When the monoclinic Ni3Cu7(110) surface (C2/m) (thickness t = 10.2 Å) is calculated with HSE06, the workfunction is 4.4 eV.